First-principles data

[SCAN] IrCoRhAl4 in Amm2 (remark: doubtful: it includes the strain energy of another functional's geometry): ΔE_mix vs. Cmmm IrRh2Al4 and Cmmm IrCo2Al4 = 3.376 meV atom⁻¹